{"compound": "GeO2Sn", "space_group": "P4/nmm", "system": "under uniaxial strain of +2% in the [100] direction, other dimensions fixed", "method": "r2SCAN", "theoretical minimum direct energy gap [eV]": 2.244}